First-principles data

Formula	Symmetry	Case	Functional	Remark	Result	measured
tetragonal AgPt	P4/mmm	periodic 1/1 multilayer	DFT (r2SCAN)	-	e-ph resistivity at 300 K (I ∥ ab) 6.073 uOhm cm; ρ_c (phonon-limited, 300 K) 10.12 uOhm cm; dimensionless electron–phonon coupling λ_el-ph 0.342; conduction-electron mean free path at 300 K 17.01 nm	-
NbRuIrCo	Pmmm	-	DFT (r2SCAN)	-	average volume per atom 13.8 Å^3/atom	-
monoclinic Ca6SeS5	C2/m	-	hybrid DFT (HSE06)	-	computed energy gap 3.31 eV	-
rhombohedral Ti6WMoC4	R3m	-	DFT (PBEsol)	-	E_f -0.58 eV per atom	-
rhombohedral BaSrPdAl	R3m	-	PET-OMat-S (machine-learned potential)	-	lowest zone-center optical phonon frequency (negative if imaginary) 48.72 cm-1	-
Rb4Br3I	Cmmm	-	evGW0@r²SCAN	-	computed energy gap 6.64 eV	-
ZrTiAs2	P-3m1	-	DFT (PBEsol)	-	elastic stiffness constant C33 196.8 GPa; elastic stiffness constant C44 36.67 GPa; Hill-averaged Poisson ratio 0.345; polycrystalline longitudinal sound velocity 5.261 km s⁻¹; isotropic aggregate V_S 2.557 km s⁻¹; θ_D from the mean sound velocity 323.8 K	-
hexagonal W4NiGaC2	P-6m2	lattice fixed to that of V4NiGaC2	hybrid DFT (HSE06)	-	computed energy gap 0.00 eV	-
Zr2C	Fd-3m	on the lattice of Ti2C	DFT (PBEsol)	-	intrinsic resistivity at 300 K 23.1 uOhm cm	-
tetragonal Pb4CGe3	P-4m2	-	PET-OMat-S (machine-learned potential)	-	E_f 0.64 eV per atom	-
orthorhombic Ru3CdAl4	Pmmm	-	DFT (PBEsol)	-	average volume per atom 14.0 Å^3/atom	-
orthorhombic Ba2Mg2AlGa5	C222	-	hybrid DFT (HSE06)	-	DOS within ~0.4 eV of E_F 0.296 states/eV per atom; highest Γ-point phonon frequency of the simulation cell 245.9 cm-1; formation energy referenced to the I-4m2 phases of BaMgGa3 and BaMgAl3 -19.35 meV per atom	-
TaNb2Ti2N5	P3m1	on the lattice of TaNb2V2N5	BEEF-vdW	-	DOS within ~0.2 eV of E_F 0.501 states/eV per atom	-
tetragonal GaPSe4	P-42c	-	DFT (LDA)	-	electron effective mass 0.90 m_e	-
trigonal HfNb2TaN4	P3m1	-	r²SCAN+SOC	-	average volume per atom 10.8 Å^3/atom	-
orthorhombic Ga4Al2N3P3	C222	-	hybrid DFT (HSE06)	-	computed smallest valence-to-conduction band gap at the same k-point 0.364 eV	-
monoclinic IrIn2	C2/m	(001)-plane biaxial strain: +4.5%, cell clamped out of plane	DFT (r2SCAN)	-	lowest zone-center optical phonon frequency (negative if imaginary) 73.26 cm-1	-
cubic GaSbO4	F-43m	-	r²SCAN+D3(BJ)	-	total (electronic + ionic) dielectric constant 5.5	-
hexagonal SnBeSeTe	P6_3mc	-	MACE-MPA-0 (machine-learned potential)	doubtful: it includes the strain energy of another functional's geometry	E_f -0.34 eV per atom	-
tetragonal Ca3W2N6	I4/mmm	-	PET-MAD-S 1.6 (machine-learned potential)	without LO-TO splitting	highest-frequency Γ mode without LO–TO splitting 911 cm-1	-
monoclinic Ca2P2O7	C2/m	-	AM05	-	directionally averaged hole effective mass (harmonic mean) 2.411 m_e	-
chalcopyrite ZnSiN2	-	-	DFT (LDA)	-	bulk elastic modulus 222 GPa	-
ZnTe	-	strained +0.75% in shear between [110] and [001]	OFR2	-	computed energy gap 1.54 eV	unstrained ZnTe (F-43m): band gap = 2.26 eV (298 K)
orthorhombic SbO2At	Cmcm	+2% (001) biaxial strain	HSE12s	-	computed energy gap 0.00 eV	-